DFT results

With r2SCAN, we obtain for intermetallic ZrTaPtZn (P4mm, No. 99) a ΔE_f of -0.37 eV atom⁻¹.